Calculated properties

formula  case  method  remark  a_iso(¹¹⁹Sn) [MHz]  A_dip(¹¹⁹Sn) (A∥ = A_iso + 2A_dip) [MHz]
rutile SnO2  substitutional Cd impurity at the Sn site (CdSn), charge 0, spin 1, about D2h symmetry, nucleus: Sn with 6 O at 2.04 to 2.07 Å, 2.04 Å from the atom with the most spin, mean of 2 alike  PBEsol on HSE06 geometries  the isotropic part lacks core polarization  101  0.77